Simulation summary

## monoclinic Ge3Si3N8 (space group Cc, no. 9), under biaxial strain of +1.5% in the (001) plane
GGA-PBE results
ΔE vs. the undeformed cell: 6.396 meV per atom
average in-plane stress (tensile positive): 5.762 GPa

## tungsten telluride WTe2, 2D sheet, biaxial strain ε_∥ = +2%
PW91 results
theoretical band gap E_g: 0.0 eV

## orthorhombic strontium hafnium titanium oxide Sr2HfTiO6 (space group Pmm2, no. 25)
r²SCAN results
formation enthalpy: -3.6 eV atom⁻¹

## rhombohedral GeBi2Te4 (space group R3m, no. 160)
SevenNet-0 (machine-learned potential) results
remark: doubtful: it includes the strain energy of another functional's geometry
formation enthalpy: -0.2 eV atom⁻¹
lab value: GeBi2Te4 (R-3m): formation enthalpy = -114 kJ/mol, or -0.169 eV/atom